Computed values

1. bare W(110) slab, tetrakis(dimethylamido)hafnium adsorbed on a full inhibitor layer of (tert-butyl)(dimethylamino)dimethylsilane (bound by SiMe2(tBu)(NMe2) → SiC8H20N* + ½ H2; 2.0 per nm²), less one molecule per cell,, 1.48 nm² surface unit cell: rev-vdW-DF2//r²SCAN+rVV10 (remark: not checked against measurements) ΔE_ads for the molecularly adsorbed state (negative = stable) -0.71 eV